Calculated properties

formula; functional; G-modulus [GPa]; Young's modulus of elasticity [GPa]; ν; crystal density [g/cm^3]; bulk modulus [GPa]; universal anisotropy index (5G_V/GR + KV/KR − 6)
Ti₂ZnN MAX phase; DFT (r2SCAN); 103; 252; 0.23; 5.59; 153; 0.10